- zinc-blende cadmium monosulfide, Lu_Cd, 1 in 16: DFT (r2SCAN) unit-cell parameter a 5.913 Å, average nearest-neighbor distance at the 4-coordinate dopant site 2.556 Å, atomic volume change ΔΩ/Ω0 1.804 %
- SrFe2ZrO6 (space group Pmn21): DFT (PBEsol) (remark: not the ground state) unit-cell parameter a 7.460 Å, lattice parameter b 5.486 Å, unit-cell parameter c 5.205 Å, D_calc 6.026 g/cc, average distance from each atom to its closest neighbor 1.996 Å, minimum nearest-neighbour distance 1.901 Å
- AuMg2 (space group C2/m): DFT (r2SCAN) D(E) averaged from about 0.4 eV below to about 0.4 eV above EF 0.258 states/eV per atom
- CaH2F4 (space group Fddd), (010) surface, 10.1 Å film: DFT (LDA) CBM depth below vacuum 1.95 eV